compound & space group & case & method & remark & result \\
\hline
CaIn2Si2 & P-3m1 & - & GGA-PBEsol & - & calculated band gap 0.0 eV \\
GaIn2PAs2 & Imm2, orthorhombic & - & GW (G0W0@r2SCAN) & - & calculated band gap 0.9 eV \\
SnAg5 & R32, rhombohedral & +3.6% biaxial strain in the (10-10) plane, other dimensions held & r²SCAN & - & density of states within about 0.2 eV of the Fermi level 0.276 states/eV per atom; energy relative to the unstrained cell 26.58 meV/atom; mean in-plane stress, positive in tension 5.843 GPa \\
Sn6Si3Ge & R3m, rhombohedral & at 1.5 GPa & r²SCAN & without LO-TO splitting & highest zone-center phonon frequency 372 cm⁻¹ \\